{"compound": "bare wurtzite ZnO(10-10)", "system": "ordered monolayer of the phosphonic acid C6H6F9O3P (R-PO(OH)2 → RPO3H* + H*, R = 1H,1H,2H,2H-perfluorohexyl, H* on a surface anion), 2.98 molecules per nm², 1 per cell", "method": "rev-vdW-DF2", "remark": "not checked against measurements", "grafting energy per molecule from the vapour onto the ungrafted surface (favourable when negative) [eV]": -3.75, "area-normalised energy of reaction between the uncoated substrate and the vapour (negative when exothermic) [eV/nm²]": -11.2}